Simulation summary

formula; system; method; remark; O 1s core-level binding energy shift relative to the O average in the defect-free film [eV]
low-density a-InGaZnO4 (ρ = 5.24 g/cm³); "O atom (of a hydroxyl; neighbours Zn at 2.15 Å (which has 5 O), In at 2.21 Å (6 O), In at 2.31 Å (5 O); H at 0.967 Å; 0.97 Å from the defect) at interstitial H (charge -1; as a hydroxyl; nearest metals Zn at 2.6 Å, In at 2.7 Å, In at 2.7 Å, Ga at 3.0 Å and Ga at 3.3 Å)"; LAK ΔSCF on r2SCAN geometries; "a learned potential made the glass; metals trap two of the electrons, and in HSE06 such forms are almost never as stable as charge +1; includes a lasting rearrangement of the glass; without the cell's charged background, about 0.2 eV higher per unit of positive charge"; 1.57